{"compound": "β-Si3N4(0001) with 6.0 NH2 and 6.0 NH per nm²", "system": "surface N atom (bonded to H and Si, and to Si of the adsorbate; accepting an H bond from N, donating an H bond to N; level with the adsorbate-free surface's top heavy atom) beside the adsorbed product of the step N-H* + SiPh(OMe)3 → N-SiPh(OMe)2* + MeOH, coverage 0.67 per nm²", "method": "r2SCAN ΔSCF on r2SCAN+rVV10 geometries", "remark": "its lab check passed, but had no case like this; the product may have lower forms", "N 1s XPS peak position on a binding-energy scale zeroed at the adsorbate-free surface's vacuum level and calibrated with one measured line [eV]": 401.37, "XPS chemical shift of N 1s from the substrate component [eV]": 0.95, "N 1s initial-state shift vs. the substrate line [eV]": 0.55, "final-state (screening) contribution to the N 1s binding energy shift from the substrate line [eV]": 0.40}
{"compound": "bare (010) surface of NiSi (space group Pnma, b < a and b < c)", "system": "N atom (bonded to 3 C and Al) of intact adsorbed AlH3(NMe3), adsorbate coverage of 0.89 per nm²", "method": "RPBE ΔSCF on r2SCAN+rVV10 geometries", "remark": "its lab check passed, but had no case like this; the thin slab distorts; the surface is metastable, as it has a lower form; at best metastable, as a reacted form is lower; the hole is probably overscreened in this small cell", "binding energy of the N 1s photoemission line (zero at the Fermi level, calibrated using one measured line) [eV]": 402.09}
{"compound": "Ru(0001), with a quarter layer of O in hcp hollows (2×2)", "system": "N atom (bonded to 3 C) of intact adsorbed NEt3, coverage 0.99 per nm²", "method": "PBEsol ΔSCF on r2SCAN+rVV10 geometries", "remark": "its lab check passed, but had no case like this", "binding energy of the N 1s photoemission line (zero at the Fermi level, calibrated using one measured line) [eV]": 398.79}
{"compound": "bare α-Al2O3(0001)", "system": "N atom (bonded to 3 H, and to Al of the surface) of intact adsorbed NH3, coverage 0.73 per nm²", "method": "r2SCAN ΔSCF on r2SCAN+rVV10 geometries", "N 1s XPS peak position on a binding-energy scale zeroed at the adsorbate-free surface's vacuum level and calibrated with one measured line [eV]": 407.36}
{"compound": "dried amorphous SiO2, with strained, exposed Si and 1.4 free OH per nm²", "system": "N atom (bonded to 2 C and Hf, and to Si of the surface) of intact adsorbed Hf(NEtMe)4, coverage 0.69 per nm²", "method": "r2SCAN ΔSCF on r2SCAN+rVV10 geometries", "remark": "its lab check passed, but had no case like this; one small patch, and a learned potential made the glass; the surface is metastable, as it has a lower form; at best metastable, as a reacted form is lower", "N 1s XPS peak position on a binding-energy scale zeroed at the adsorbate-free surface's vacuum level and calibrated with one measured line [eV]": 404.80}
{"compound": "adsorbate-free Al(111)", "system": "N atom (bonded to 2 C, and to Al of the surface) of intact adsorbed pyridine, adsorbate coverage of 0.91 per nm²", "method": "RPBE ΔSCF on r2SCAN+rVV10 geometries", "remark": "its lab check passed, but had no case like this", "binding energy of the N 1s photoemission line (zero at the Fermi level, calibrated using one measured line) [eV]": 399.28}
{"compound": "a-HfO2 functionalized with OH at 6.7 groups/nm²", "system": "N atom (bonded to 2 H and C, and to Hf of the surface; donating an H bond to O) of intact adsorbed aniline, adsorbate coverage of 0.84 per nm²", "method": "PBEsol ΔSCF on r2SCAN+rVV10 geometries", "remark": "its lab check passed, but had no case like this; one small patch, and a learned potential made the glass", "N 1s XPS peak position on a binding-energy scale zeroed at the adsorbate-free surface's vacuum level and calibrated with one measured line [eV]": 404.29}
{"compound": "a-InGaZnO4 functionalized with OH at 6.9 groups/nm²", "system": "N atom (in C10H31N5Ta; bonded to H, 2 C and Ta; donating an H bond to O) of reacted Ta(NMe2)5 (turned into C10H31N5Ta (with H from the slab, on Ga and O)), adsorbate coverage of 0.86 per nm²", "method": "PBEsol ΔSCF on r2SCAN+rVV10 geometries", "remark": "its lab check passed, but had no case like this; one small patch, and a learned potential made the glass; the surface is metastable, as it has a lower form; other products may be lower", "N 1s XPS peak position on a binding-energy scale zeroed at the adsorbate-free surface's vacuum level and calibrated with one measured line [eV]": 403.90}
{"compound": "amorphous HfO2/amorphous SiO2 stack sandwiched between TiN(001) electrodes with 1.7 additional oxygen atoms/nm²", "system": "N atom (bonded to 5 Ti at 2.11 to 2.17 Å and 1 Hf at 2.19 Å; in the electrode's outer plane against the amorphous HfO2) in a stack", "method": "PBEsol ΔSCF on r2SCAN geometries", "remark": "atoms' shifts narrowly missed their lab check; one small model of the interface", "nitrogen 1s photoelectron binding energy Eb below the Fermi level, calibrated to one experimental reference line [eV]": 397.43, "ΔEB(N 1s) relative to the mean line inside the electrode [eV]": 0.03, "initial-state N 1s CLS (vs. electrode interior average) [eV]": -0.07, "final-state component of the N 1s CLS (vs. mean line in the electrode interior) [eV]": 0.10}
{"compound": "Si0.5Ge0.5(100)-(2×1) slab whose dimer atoms each carry one H", "system": "N atom (in F2N; bonded to 2 F, and to Ge of the surface) of reacted NF3 (split into F2N (on Ge) and F (on Si)), adsorbate coverage of 0.82 per nm²", "method": "r2SCAN ΔSCF on r2SCAN+rVV10 geometries", "remark": "one random arrangement of the alloy; other products may be lower; less sure, as electrons probably drifted into a level that the hole pulls down", "N 1s XPS peak position on a binding-energy scale zeroed at the adsorbate-free surface's vacuum level and calibrated with one measured line [eV]": 406.39}
{"compound": "clean TiN(100) surface", "system": "surface N atom (bonded to 5 Ti, and to Hf of the adsorbate; 0.2 Å above the adsorbate-free surface's top heavy atom) beside intact adsorbed HfI4, adsorbate coverage of 0.86 per nm²", "method": "RPBE ΔSCF on r2SCAN+rVV10 geometries", "remark": "its lab check passed, but had no case like this", "binding energy of the N 1s photoemission line (zero at the Fermi level, calibrated using one measured line) [eV]": 397.62, "XPS chemical shift of N 1s from the substrate component [eV]": 0.40}
{"compound": "clean NiAl(110) surface", "system": "N atom (bonded to N and O, and to Ni of the surface) of intact adsorbed N2O, adsorbate coverage of 1.08 per nm²", "method": "RPBE ΔSCF on r2SCAN+rVV10 geometries", "remark": "its lab check passed, but had no case like this; at best metastable, as a reacted form is lower", "binding energy of the N 1s photoemission line (zero at the Fermi level, calibrated using one measured line) [eV]": 399.52}
{"compound": "adsorbate-free Mo(110)", "system": "N atom (bonded to 3 Mo of the surface) of adsorbed atomic N, adsorbate coverage of 0.89 per nm²", "method": "r2SCAN ΔSCF on r2SCAN+rVV10 geometries", "binding energy of the N 1s photoemission line (zero at the Fermi level, calibrated using one measured line) [eV]": 396.36}
{"compound": "TiN(001)–amorphous Al2O3–TiN(001) junction with O added at an areal density of 5.2 nm⁻²", "system": "mean line of the regular N atoms inside the electrode in a stack", "method": "PBEsol ΔSCF on r2SCAN geometries", "remark": "one small model of the interface; the stack has a lower, rebuilt form", "nitrogen 1s photoelectron binding energy Eb below the Fermi level, calibrated to one experimental reference line [eV]": 397.50}
{"compound": "gaseous tricarbonyl(nitrosyl)cobalt (Co(CO)3(NO))", "system": "N atom (bonded to O and Co), gas phase, single molecule", "method": "HSE06 ΔSCF on r2SCAN+rVV10 geometries", "N 1s core-electron binding energy (CEBE) relative to vacuum after calibration to a single measured line [eV]": 408.67, "ΔBE(N 1s) vs. gas-phase NH3 (reference N bonded to 3 H) [eV]": 3.15}
{"compound": "clean MgO(100) surface", "system": "N atom (bonded to 2 C and Zr, and to Mg of the surface; one of 3 alike) of intact adsorbed ZrCp(NMe2)3, adsorbate coverage of 0.71 per nm²", "method": "HSE06 ΔSCF on r2SCAN+rVV10 geometries", "remark": "its lab check passed, but had no case like this; a bond of the surface opens", "N 1s XPS peak position on a binding-energy scale zeroed at the adsorbate-free surface's vacuum level and calibrated with one measured line [eV]": 402.34}